Calculated properties

With r2SCAN, we obtain for Ag8Ge (I4/mmm) a DOS near EF (about ±0.2 eV) of 0.234 states/eV per atom, a Hill shear modulus of 27.20 GPa, a VRH Young's modulus of 74.85 GPa, a C11 of 139.7 GPa, a C12 of 68.91 GPa and a C13 of 91.01 GPa. Calculations on NiRuF₆ (nickel ruthenium fluoride) (P312) (-1% strain applied along the [1-100] axis) with PBEsol yield a DOS near EF (about ±0.2 eV) of 0.606 states/eV per atom, a degree of spin polarisation around EF of -99.88 %, a maximum local spin moment of 1.689 μ_B, an energy relative to the unstrained structure of -0.008 meV per atom and an axial stress under uniaxial loading (tensile positive) of -0.868 GPa. With vdW-DF2, we obtain for the Ce-Ir-Al-Ga compound CeIrAl₄Ga₂ (P4/mmm) a DOS near EF (about ±0.2 eV) of 1.217 states/eV per atom. With HSE06, we obtain for Cd₃Zn₂Se₃Te₂ (R3m) a DOS near EF (about ±0.2 eV) of 0.133 states/eV per atom. With OFR2, we obtain for PdCoO₂ delafossite (+1% strain applied along the [0001] axis) a DOS near EF (about ±0.2 eV) of 0.156 states/eV per atom and an average electron speed at the Fermi level of 5.439 10⁵ m/s. With HSE06, we obtain for Ga₄AlN₂As₃ (R3m) (under 10 GPa pressure) a DOS near EF (about ±0.2 eV) of 0.047 states/eV per atom. Calculations on the Y-Pt-Zn compound Y₂PtZn (P4/mmm) with WC yield a DOS near EF (about ±0.2 eV) of 0.593 states/eV per atom, an average electron speed at the Fermi level of 4.543 10⁵ m/s, a Hill shear modulus of 40.18 GPa, a VRH Young's modulus of 105.3 GPa, a C11 of 139.9 GPa and a C12 of 77.29 GPa. Calculations on the Mn-Ru compound Mn₇Ru (I4/mmm) with LDA (VWN) (remark: not the ground state; doubtful) yield a DOS near EF (about ±0.2 eV) of 1.492 states/eV per atom.